Relaxed structures from a DFT study of these cases:
- rock-salt SrO with 2 Mg for Sr in 16 formula units; one quasi-random cell, stress-free
- rock-salt MgO; stress-free

They can include metastable forms, forms that only their symmetry keeps from distorting, and reference structures, such as a clean host or a free molecule. Many lattices were held, and may come from another functional. Learned potentials proposed many of the starting structures, and made any amorphous part.

A crystal, started in the rock salt structure (MgSr7O8), loosely relaxed in PBEsol with the lattice free:
{"group": "C2", "cell": {"a": 10.144, "b": 14.29, "c": 8.72, "beta": 125.31}, "sites": [["Mg", "4c", 0.0912, 0.6117, 0.7249], ["O", "2b", 0, 0.2492, 0.5], ["O", "2b", 0, 0.5155, 0.5], ["O", "2b", 0, 0.7287, 0.5], ["O", "2b", 0, 0.9962, 0.5], ["O", "4c", 0.1052, 0.6224, 0.2526], ["O", "4c", 0.1146, 0.1228, 0.2505], ["O", "4c", 0.124, 0.8728, 0.2504], ["O", "4c", 0.13, 0.3738, 0.2509], ["O", "4c", 0.2299, 0.5142, 0.9633], ["O", "4c", 0.249, 0.2537, 0.9953], ["Sr", "2a", 0, 0.0026, 0], ["Sr", "2a", 0, 0.2444, 0], ["Sr", "2a", 0, 0.499, 0], ["Sr", "2a", 0, 0.7469, 0], ["Sr", "4c", 0.1227, 0.8648, 0.7468], ["Sr", "4c", 0.1239, 0.3761, 0.7483], ["Sr", "4c", 0.1328, 0.124, 0.7599], ["Sr", "4c", 0.2468, 0.9992, 0.4944], ["Sr", "4c", 0.2497, 0.7437, 0.5045]]}

A crystal, started in the rock salt structure (MgSr7O8), relaxed in PBEsol with the lattice free:
{"group": "Cm", "cell": {"a": 10.059, "b": 14.317, "c": 8.755, "beta": 125.01}, "sites": [["Mg", "2a", 0.0268, 0.5, 0.8067], ["Mg", "2a", 0.2794, 0.5, 0.2749], ["O", "2a", 0.2231, 0.5, 0.7481], ["O", "2a", 0.2772, 0, 0.7479], ["O", "2a", 0.4773, 0.5, 0.2482], ["O", "2a", 0.4935, 0, 0.2459], ["O", "4b", 0.1152, 0.1238, 0.9841], ["O", "4b", 0.1164, 0.3867, 0.9837], ["O", "4b", 0.2456, 0.2501, 0.7442], ["O", "4b", 0.3606, 0.3886, 0.4707], ["O", "4b", 0.3629, 0.1331, 0.4783], ["O", "4b", 0.496, 0.2501, 0.2423], ["Sr", "2a", 0.2492, 0, 0.2526], ["Sr", "2a", 0.4937, 0.5, 0.7406], ["Sr", "4b", 0.1169, 0.3779, 0.4935], ["Sr", "4b", 0.128, 0.1239, 0.4974], ["Sr", "4b", 0.244, 0.2558, 0.2387], ["Sr", "4b", 0.3684, 0.3768, 0.9958], ["Sr", "4b", 0.3774, 0.1219, 0.9988], ["Sr", "4b", 0.4949, 0.2459, 0.7412]]}

A crystal, started in the rock salt structure (MgSr7O8), relaxed in r2SCAN+rVV10 with the lattice free:
{"group": "Cm", "cell": {"a": 10.08, "b": 14.358, "c": 8.777, "beta": 124.99}, "sites": [["Mg", "2a", 0.0285, 0.5, 0.8092], ["Mg", "2a", 0.2794, 0.5, 0.2754], ["O", "2a", 0.2203, 0.5, 0.7484], ["O", "2a", 0.279, 0, 0.7479], ["O", "2a", 0.476, 0.5, 0.2484], ["O", "2a", 0.4952, 0, 0.2461], ["O", "4b", 0.1152, 0.1237, 0.9841], ["O", "4b", 0.1167, 0.3875, 0.9842], ["O", "4b", 0.2459, 0.2501, 0.7445], ["O", "4b", 0.3602, 0.3892, 0.4699], ["O", "4b", 0.3627, 0.1332, 0.4778], ["O", "4b", 0.496, 0.2502, 0.2424], ["Sr", "2a", 0.2493, 0, 0.253], ["Sr", "2a", 0.494, 0.5, 0.7403], ["Sr", "4b", 0.1168, 0.378, 0.4936], ["Sr", "4b", 0.128, 0.1238, 0.4973], ["Sr", "4b", 0.2435, 0.2561, 0.2377], ["Sr", "4b", 0.3684, 0.3769, 0.996], ["Sr", "4b", 0.3776, 0.1219, 0.9988], ["Sr", "4b", 0.4945, 0.2458, 0.7406]]}

A crystal, started in the rock salt structure (MgSr7O8), relaxed in LDA with the lattice free:
{"group": "Cm", "cell": {"a": 9.945, "b": 14.159, "c": 8.653, "beta": 125.04}, "sites": [["Mg", "2a", 0.0261, 0.5, 0.8039], ["Mg", "2a", 0.2733, 0.5, 0.2689], ["O", "2a", 0.2216, 0.5, 0.7478], ["O", "2a", 0.2764, 0, 0.7474], ["O", "2a", 0.477, 0.5, 0.2476], ["O", "2a", 0.4968, 0, 0.2461], ["O", "4b", 0.1157, 0.1237, 0.9847], ["O", "4b", 0.1174, 0.3877, 0.9858], ["O", "4b", 0.246, 0.25, 0.7449], ["O", "4b", 0.3602, 0.3882, 0.4706], ["O", "4b", 0.3636, 0.1325, 0.4794], ["O", "4b", 0.4961, 0.2501, 0.2427], ["Sr", "2a", 0.2496, 0, 0.2529], ["Sr", "2a", 0.494, 0.5, 0.7396], ["Sr", "4b", 0.1178, 0.3778, 0.4941], ["Sr", "4b", 0.1269, 0.1236, 0.4968], ["Sr", "4b", 0.2439, 0.2558, 0.2386], ["Sr", "4b", 0.3688, 0.377, 0.9962], ["Sr", "4b", 0.3773, 0.122, 0.9986], ["Sr", "4b", 0.495, 0.2459, 0.7415]]}
